DFT results

SevenNet-0 (machine-learned potential) gives GeTiO4 [P-3m1] (P-3m1 order with 62% unlike pairs) a total energy with respect to the P-6m2-ordered phase of 15.06 meV/atom. rVV10 gives SbTaS4 [P-6m2, No. 187] a ΔHf of -0.52 eV per atom. r2SCAN+D3(BJ)-ATM gives LiAuO [I4/mmm, No. 139] a hole effective mass (harmonic mean over directions) of 1.733 m_0, a Hill shear modulus of 26.47 GPa, a Young's modulus (Voigt–Reuss–Hill average) of 71.67 GPa, an elastic stiffness coefficient c11 of 137.6 GPa and an elastic stiffness coefficient c12 of 89.77 GPa. DFT-PBE gives MgZn2O3 [P-3m1] an average volume per atom of 10.0 Å³/atom. LAK predicts that TaWCo6 [P4/mmm] (remark: doubtful) has a magnetic moment per atom of 0.34 μB per atom. PET-OMAD-S (machine-learned potential) predicts that ordered Sn0.5Ge0.25Si0.25 [P3m1, No. 156] has an elastic stiffness coefficient c44 of 23.88 GPa, a ν_VRH of 0.284, a Vickers hardness predicted by an empirical model of 4.026 GPa, a vL (polycrystal) of 4.171 km s⁻¹, a polycrystalline shear wave velocity of 2.292 km s⁻¹ and a Debye characteristic temperature from elastic data of 251.5 K. SCAN gives AuBiS2 [P3m1, No. 156] (remark: doubtful: it includes the strain energy of another functional's geometry) a ΔHf of 0.06 eV per atom. DFT-PBE predicts that Mg4SSeTe2 [P3m1, No. 156] has a computed minimum direct energy gap of 1.611 eV. DFT (LDA) predicts that BaAlSiH [P3m1] (-0.5% biaxial strain in the (0001) plane) has an electron effective mass m* of 0.25 m_0. DFT-r2SCAN predicts that BaZnF4 [Cmc21] (+0.5% uniaxial strain along [100]) has a computed minimum direct energy gap of 5.419 eV. DFT-PBE predicts that LaInV2O8 [I-4m2, No. 119] has a ΔHf of -2.43 eV per atom. PBE+D3(BJ) gives W2MoReTe8 [Pm, No. 6] (2 GPa) a computed VBM–CBM gap of 0.00 eV.